DFT results

We ran DFT (r2SCAN) on LaIrO3 (Cmcm) and found that its energy of formation is -2.21 eV per atom.

We ran r2SCAN+rVV10 on PdPtP₄ (010) (P2₁/c, no. 14) and found that its surface energy is 1.63 J/m².

When Hg2SbI (I-42d) is calculated with r2SCAN+rVV10, the energy of formation is -0.07 eV per atom.

When CaLaO₂ (Fd3̄m, no. 227) is calculated with DFT (r2SCAN), the bulk modulus is 122 GPa.